First-principles data

r2SCAN+U and HSE06 gives Ca2MnCrO6 (space group P-1) a static dielectric constant of 46.8. r2SCAN+rVV10 and HSE06 gives Cr(N2H5)2(SO4)2 (space group P-1) a static dielectric constant of 6.2. r2SCAN+U and HSE06 gives triclinic CoTi3Sn2(PO4)6 (space group #1) a static dielectric constant of 12.4. r2SCAN and r2SCAN+rVV10 gives orthorhombic Tl2S5 (space group #19) a static dielectric constant of 15.7. r2SCAN and r2SCAN+rVV10 predicts that rhombohedral MgAl2Se4 (space group #166) has a static dielectric constant of 8.2. DFT (r2SCAN) gives orthorhombic PrP3O9 (space group #20) a static dielectric constant of 6.7. r2SCAN and r2SCAN+rVV10 gives orthorhombic MgCdTe2 (space group #26) a static dielectric constant of 8.6. DFT (r2SCAN) predicts that monoclinic Cu2InAlSe2S2 (space group #5) has a static dielectric constant of 10.2.